WP2 (C2/m), Bi substituting for W, 1 in 12 by r²SCAN → ΔE_sub 5.43 eV
B1 hafnium mononitride, Al-for-Hf substitution (Al(Hf)), 1 in 16 by GGA-PBEsol (remark: doubtful) → ΔE_sub 2.17 eV
C15 TaV₂ (Fd-3m, no. 227), Nb-for-vanadium substitution (Nb(V)), 1 in 16 by MS-PBEl (remark: doubtful: it includes the strain energy of another functional's geometry) → ΔE_sub 0.41 eV
tetragonal YIr₂GaSi (P4/nmm, no. 129), Sc-for-Y substitution (Sc(Y)), 1 in 8 by r²SCAN → ΔE_sub 0.40 eV
trigonal CsRbCdHgSb₂ (P3m1, no. 156), In-for-Hg substitution (In(Hg)), 1 in 4 by HSE (remark: doubtful: it includes the strain energy of another functional's geometry) → ΔE_sub 0.57 eV
orthorhombic La₂Pt₄CuSi₃ (C222, no. 21), Zn-for-Pt substitution (Zn(Pt)) (site 1 of 3), 1 in 12 by r²SCAN+rVV10 (remark: doubtful: it includes the strain energy of another functional's geometry) → ΔE_sub 1.17 eV
tetragonal Ag₂ZnCl₄ (I-4, no. 82), Au-for-Zn substitution (Au(Zn)), 1 in 5 by GGA-PBEsol → ΔE_sub 3.15 eV
orthorhombic BaMgLa₂O₅ (Immm, no. 71), Cs-for-Ba substitution (Cs(Ba)), 1 in 5 by r²SCAN+SOC → ΔE_sub 4.25 eV
rhombohedral CoSnF₆ (R-3, no. 148), Fe-for-Co substitution (Fe(Co)), 1 in 4 by GGA-PBEsol → ΔE_sub -0.68 eV
Y2Sc2GaN5 (R3m), Pb substituting for Sc (site 2 of 2), 1 in 6 by r²SCAN+rVV10 (remark: doubtful: it includes the strain energy of another functional's geometry) → ΔE_sub 7.13 eV
tetragonal Zr₅Te₄ (I4/m, no. 87), Bi-for-Zr substitution (Bi(Zr)) (12-fold site), 1 in 15 by r²SCAN → ΔE_sub 1.21 eV
orthorhombic La₂Pd₄As₃Te (C222, no. 21), Pb-for-As substitution (Pb(As)) (5-fold site), 1 in 9 by HSE → ΔE_sub 0.99 eV
tetragonal Hf₃Ge₂ (P4/mbm, no. 127), Pt-for-Ge substitution (Pt(Ge)), 1 in 12 by OFR2 (remark: doubtful: it includes the strain energy of another functional's geometry) → ΔE_sub 0.05 eV
2H-niobium disulphide, Au-for-Nb substitution (Au(Nb)), 1 in 8 by SCAN+rVV10 (remark: doubtful: it includes the strain energy of another functional's geometry) → ΔE_sub 4.20 eV
trigonal potassium sulphite (P-3m1, no. 164), Cl-for-O substitution (Cl(O)), 1 in 18 by GGA-PBEsol → ΔE_sub 2.01 eV
orthorhombic strontium stannate (Cmcm, no. 63), Si-for-Sn substitution (Si(Sn)), 1 in 6 by r²SCAN+rVV10 (remark: doubtful: it includes the strain energy of another functional's geometry) → ΔE_sub -1.50 eV
monoclinic Zn₃SbI₃ (Pm, no. 6), Bi-for-Sb substitution (Bi(Sb)), 1 in 4 by r²SCAN+SOC (remark: doubtful: it includes the strain energy of another functional's geometry) → ΔE_sub 0.65 eV
MgPbSSe (P-6m2), Sb substituting for S (next to 6 Mg), 1 in 8 by HSE (remark: doubtful: it includes the strain energy of another functional's geometry) → ΔE_sub 2.98 eV
trigonal CuAl₅ (P-3m1, no. 164), Au-for-Cu substitution (Au(Cu)), 1 in 4 by GGA-PBEsol → ΔE_sub -0.46 eV
tetragonal zirconium monosulfide (I4₁md, no. 109), Mo-for-Zr substitution (Mo(Zr)), 1 in 18 by r²SCAN → ΔE_sub 3.56 eV
InSbTe2 (P4/mmm), Si substituting for Sb, 1 in 8 by r²SCAN+SOC (remark: doubtful: it includes the strain energy of another functional's geometry) → ΔE_sub 0.88 eV
cubic ordered Mg₂Si₀.₂₅Ge₀.₇₅ (Pm-3m, no. 221), P-for-Ge substitution (P(Ge)), 1 in 6 by LDA (remark: doubtful: it includes the strain energy of another functional's geometry) → ΔE_sub -0.33 eV
orthorhombic pentatantalum trisilicide (Fmmm, no. 69), Fe-for-Si substitution (Fe(Si)) (10-fold site), 1 in 12 by HSE → ΔE_sub 2.14 eV
rhombohedral CsRb₂Au₃As₂ (R-3m, no. 166), Zn-for-Au substitution (Zn(Au)), 1 in 12 by HSE (remark: doubtful: it includes the strain energy of another functional's geometry) → ΔE_sub 1.12 eV
hexagonal ZrIrSn (P-62c, no. 190), Pt-for-Ir substitution (Pt(Ir)) (10-fold site), 1 in 12 by HSE (remark: doubtful: it includes the strain energy of another functional's geometry) → ΔE_sub -0.57 eV
monoclinic In₂GaAl₃P₆ (Pm, no. 6), Sn-for-In substitution (Sn(In)) (site 2 of 2), 1 in 4 by HSE (remark: doubtful: it includes the strain energy of another functional's geometry) → ΔE_sub 1.56 eV
trigonal Ti₂NbRu₆Al₃ (P-3m1, no. 164), Mn-for-Nb substitution (Mn(Nb)), 1 in 4 by PET-OMat-S (machine-learned potential) → ΔE_sub 0.94 eV
KAg2AlF6 (R-3), Pb substituting for Al, 1 in 4 by TM (remark: doubtful: it includes the strain energy of another functional's geometry) → ΔE_sub 6.74 eV
cinnabar-type mercuric selenide, Si-for-Se substitution (Si(Se)), 1 in 12 by rVV10 → ΔE_sub 1.95 eV
Pd7SnGe2 (Fmmm), Ag substituting for Pd (11-fold site), 1 in 21 by LDA (remark: doubtful: it includes the strain energy of another functional's geometry) → ΔE_sub 0.97 eV
chalcopyrite copper aluminum telluride, Ru-for-Cu substitution (Ru(Cu)), 1 in 8 by GGA-PBEsol → ΔE_sub 2.54 eV
TiNi4Cu (F-43m), Hf substituting for Ti, 1 in 4 by r²SCAN+SOC → ΔE_sub -0.65 eV